With r²SCAN, we obtain for the CoGa/Ga2AsSb(110) contact an interfacial energy of 0.83 J/m2.

With r²SCAN, we obtain for ScH2 on β-Ga2O3(-201) an interfacial energy of -4.26 J/m2.

Calculations on the Zr2Si/InAlAs2(001) contact with r²SCAN yield an interfacial energy of 0.22 J/m2.

Calculations on the CoGa/InGaAs2(110) contact with r²SCAN yield an interfacial energy of 1.00 J/m2.

Calculations on Nb3Pt on 3C-SiC(110) with r²SCAN yield an interfacial energy of 1.90 J/m2.

Calculations on the NiGa/β-Ga2O3(100) contact with r²SCAN yield an interfacial energy of 1.04 J/m2.

Calculations on Ta5Si3 on Si(111), with segregated Cl with r²SCAN yield an interfacial energy of 1.26 J/m2.

With r²SCAN, we obtain for Er on InAs(001) an interfacial energy of -2.44 J/m2.

With r²SCAN, we obtain for Bi on 3C-SiC(001) an interfacial energy of 1.57 J/m2.

Calculations on the Cu2As/ZnO(000-1) contact with r²SCAN yield an interfacial energy of 0.87 J/m2.

Calculations on LaGa2 on 6H-SiC(0001) with r²SCAN yield an interfacial energy of 1.83 J/m2.

With r²SCAN, we obtain for the Pb/InAlP2(001) contact an interfacial energy of 0.60 J/m2.

With r²SCAN, we obtain for the ZrBi/4H-SiC(0001) contact an interfacial energy of 1.56 J/m2.

Calculations on the V2AlC/diamond(100) contact with r²SCAN yield an interfacial energy of 2.68 J/m2.

With r²SCAN, we obtain for the YB12/AlP(001) contact an interfacial energy of 1.55 J/m2.

Calculations on Ca5Si3 on Si(110) with r²SCAN yield an interfacial energy of 0.57 J/m2.